Calculated properties

With HSE06, we obtain for the (Y_Zr + C_O) complex in monoclinic zirconia (charge 0, spin 1/2, on the O site with 3 Zr at a mean 2.09 Å, about C1 symmetry, nucleus: Zr with 7 O at 2.07 to 2.26 Å, 3.12 Å from the atom with the most spin) (remark: the isotropic part is numerically unsure by about 3 MHz; the isotropic part lacks core polarization) an isotropic component of the ⁹¹Zr hyperfine tensor of -8.30 MHz. With HSE06 ΔSCF on r2SCAN geometries, we obtain for an O atom (neighbours Zn at 2.04 Å (which has 5 O), In at 2.07 Å (4 O), In at 2.12 Å (5 O), Zn at 2.14 Å (5 O); 2.73 Å from the defect) at an O vacancy (charge 0; the missing O was bonded to 2 In and 1 Zn; nearest metals In at 1.7 Å, In at 2.2 Å, Zn at 2.4 Å, In at 3.0 Å and In at 3.1 Å) in amorphous 2:1:3 indium-gallium-zinc oxide (remark: not checked against measurements; a learned potential made the glass) an O 1s chemical shift in binding energy, referenced to the average of all O sites in the defect-free film of -0.15 eV. Calculations on a neutral Bi atom on Si's site in Si(001)-(2×1):H at an in-plane strain of +3.0% (2.51 nm² simulation cell) with r2SCAN+rVV10 yield an average Bi-host bond distance d_avg (surface atomic layer) of 2.71 angstrom, a ⟨d(Bi–host)⟩ for Bi in atomic layer 2 of 2.73 angstrom, a d̄(Bi–host), third layer, inter-row site of 2.70 angstrom, a mean nearest-neighbour Bi–host distance in the third atomic layer, below a dimer row of 2.65 angstrom, a mean Bi–host bond length at a layer-4 site between the dimer rows of 2.68 angstrom and a mean bismuth–host bond length in the fourth atomic layer under a dimer row of 2.62 angstrom. Calculations on a germanium vacancy (V_Ge) near the interface of SiO2 with (001)-oriented Si0.5Ge0.5 biaxially strained to match silicon (in the Si0.5Ge0.5, 9.1 Å away from interface 2, site bonded to 2 germanium and 2 silicon atoms) with HSE06 (remark: one site in one model; shallow levels aren't counted; a nearby site is lower; a lower state of another sort isn't counted) yield a stable defect charge at E_F − E_V = 0, with E_V that of Si0.5Ge0.5 of 0.00 e and a q(E_F = E_CBM), Si0.5Ge0.5 of -2 e. With ωB97X-D3(BJ), we obtain for the gas-phase conversion of GeH4 to GeH3OC(CH3)(O) via protonolysis by CH3C(O)OH with release of H2 a R_Ge–H (reacting bond in reactant 1) of 1.53 angstrom, a Mayer bond order of the reacting Ge-H bond in the first reactant of 0.96, a Hirshfeld partial charge on the Ge atom of the first reactant of 0.24 e, a reacting H-O bond distance in reactant 2 of 0.97 angstrom and a second-reactant Mayer bond order for the H–O bond that undergoes reaction of 0.95. With HISS, we obtain for regular Si-Si bond + H, near the SiO2/Si0.75Ge0.25(001) interface (Si0.75Ge0.25 strained to Si) (d_int = 1.6 Å (in Si0.75Ge0.25, from interface #1)) (remark: one site in one model; its depth differs with its charge; not checked against measurements) an E_b(H) at constant q = 0 (vs. free H atom, E_b > 0 means bound) of 0.89 eV and an E_bind(H) (isolated-atom reference, exothermic positive, E_F = E_CBM of Si0.75Ge0.25) of 1.24 eV. Calculations on the gas-phase dissociative ionization e⁻ + SeCl(OSiMe3) → Se(OSiMe3)⁺ + Cl + 2 e⁻ with B2GP-PLYP-D3(BJ)//ωB97X-D3(BJ) (remark: not checked against measurements) yield a thermochemical threshold E_th(0 K) of 10.55 eV. Calculations on SiCl4 on Si-terminated CoSi2(111) with a preadsorbed CH2CHCH2 density of 6.3 × 10¹⁴ cm⁻² (periodic surface cell of 1.12 square nanometres) with rev-vdW-DF2 (remark: this method missed its lab check on clean surfaces; the surface itself rearranges; the search may have missed a lower arrangement of the layer) yield an E_ads (negative if bound) of -0.43 eV and a change in adsorption energy relative to the clean surface (positive = weaker binding) of -0.03 eV. Calculations on an O atom (bonded to 1 Ga and 3 Zn; 3.37 Å from the defect) at an O vacancy (charge 0; the missing O was bonded to 2 Ga and 1 Zn; nearest metals Zn at 1.5 Å, Ga at 1.6 Å, Ga at 2.5 Å, Zn at 3.0 Å and Ga at 3.3 Å) in gallium zinc oxide (amorphous, 1 Ga per 1 Zn) with LAK on r2SCAN geometries (remark: such values missed their lab check; a learned potential made the glass; the sign means little, as η is near 1) yield a ¹⁷O quadrupolar coupling constant C_Q of -2.22 MHz. Calculations on the reaction O-H* + NiCp2 → O-Ni(C5H5)* + CpH (first ligand exchange) on hydroxylated α-Al2O3 substrate, (0001) face, bridging OH site density 15.3 nm⁻² (1.37 nm² simulation cell) with ωB97M-V//r2SCAN+rVV10 (remark: r2SCAN+rVV10 missed its lab check on barriers) yield an activation energy from the adsorbed state of 1.92 eV, a ΔE_TS with reactants at infinite separation as reference of 1.10 eV, an E_a,rev (from an intermediate) of 1.21 eV and an overall reaction barrier, maximum energy rise from any state to a subsequent state, including product desorption of 1.92 eV. Calculations on an O atom (bonded to 4 Zn at 1.92 to 1.99 Å) in amorphous In-Zn oxide (In:Zn = 1:5) (defect-free, quenched sample 4) with HSE06 on r2SCAN geometries (remark: such values missed their lab check; a learned potential made the glass) yield a ¹⁷O quadrupolar coupling constant C_Q of 2.52 MHz. With DD-PBE0 on HSE06 geometries, we obtain for the (Sn_Ga + Mn_Ga) complex in wurtzite gallium nitride [P6_3mc] (charge +1, spin 2, about C1 symmetry, nucleus: N with 2 Ga at 1.94 to 1.95 Å, 1 Sn at 2.02 Å and 1 Mn at 2.06 Å, 2.06 Å from the atom with the most spin) an a_iso(¹⁴N) of 5.30 MHz, a nitrogen-14 anisotropic hyperfine parameter (A∥ − a)/2 of 0.81 MHz, a quadrupolar coupling constant C_Q for nitrogen-14 of -1.57 MHz and an integrated spin magnetization in the atom's Voronoi volume of 0.085 electrons. Calculations on N2 adsorbed on Si/Ti-terminated Ti5Si3(0001) with RPBE//rev-vdW-DF2 (remark: the same calculation in rev-vdW-DF2 missed its lab check on binding energies; the program warned about an electronic state) yield a harmonic ΔG_ads at 200 °C, 10 Pa of -0.30 eV, a harmonic ΔG_ads at 300 °C, 10 Pa of -0.05 eV and a harmonic ΔG_ads at 400 °C, 10 Pa of 0.20 eV. With HSE06 on r2SCAN+rVV10 geometries, we obtain for a slab model of the orthorhombic Pca21 Hf0.5Zr0.5O2 (100) surface (free-standing, 6 cation layers) (polar along c, Hf and Zr ordered in alternate layers, after adsorption of 4 H2O on each face of the 26 Å² cell) (remark: the same calculation in r2SCAN+rVV10 missed its lab check; the bare film is only metastable) a mean H2O uptake energy per molecule, relative to the adsorbate-free film (negative if downhill) of -0.861 eV. With PBEsol, we obtain for one Pt adatom on the Mo(110) surface biaxially compressed by 1.5% (remark: the same calculation in r2SCAN+rVV10 missed its lab check on metal adatoms) an adatom adsorption energy, E_ads = E(slab+atom) − E(slab) − E(atom) of -6.897 eV. Calculations on a Ga atom (neighbours O at 1.86, 1.93, 1.94, 1.97 and 2.01 Å; nearest metal Ga at 3.13 Å) in indium gallium oxide (amorphous, 3 In per 1 Ga) (defect-free, melt-quenched sample 5) with r²SCAN (remark: not checked against measurements; a learned potential made the glass) yield an initial-state Ga 1s core-level shift (CLS) from the mean Ga binding energy in the defect-free film of -0.35 eV.